Calculated properties

GGA-PBEsol run on FeCoPt4Ni4 (space group P4mm) (remark: without LO-TO splitting) finished: top optical phonon = 276 cm-1
GGA-PBEsol run on Hf5TiRh4 (space group P4/mmm) (remark: without LO-TO splitting) finished: top optical phonon = 240 cm-1